NaAlSi₇P₂ (#160) was studied in HSE06, where its computed energy gap equals 0.00 eV.
YNb3O6 (P6322) was studied in r2SCAN, where its shear modulus equals 104 GPa and its E equals 261 GPa.
La₃AlCO₄ (#129) was studied in r2SCAN, where its volume equals 17.1 Å3/atom.
the Ti-Zn-In compound TiZn₂In (#123) was studied in r2SCAN, where its magnetic moment per atom equals 0.00 Bohr magnetons per atom.
the cesium dysprosium sulfide CsDyS₂ (#166) was studied in r²SCAN+rVV10 (remark: 4f levels left out), where its computed energy gap equals 2.40 eV.
Within r2SCAN, the hafnium zirconium nitride HfZr₂N₄ (#122) is found to have an enthalpy of formation of -1.77 eV/atom.
the gallium oxide GaO (#41) was studied in r2SCAN, where its B_0 equals 101 GPa.
Within HSE06, Se₉S (#152) is found to have a computed energy gap of 1.70 eV.
the Pt-Au compound PtAu₄ (#139) was studied in r2SCAN, where its volume equals 17.0 Å3/atom.
Within HSE06, the rubidium copper vanadium telluride RbCu₂VTe₄ (#40) is found to have a computed minimum vertical gap between the valence and conduction bands of 1.22 eV.
Within r²SCAN+U, WO (Cccm) is found to have a shear modulus of 20 GPa and an E of 58 GPa.
CdGa12P12S (R3) was studied in r²SCANh (remark: without LO-TO splitting), where its highest phonon wavenumber at q = 0 (without LO–TO splitting) equals 402 cm-1.